Crystal, Symmetry, Theory, Calculated bandgap energy [eV]
HfZr₂TiS₄O₄, "C2, monoclinic", GW (G0W0 from r²SCAN), 1.7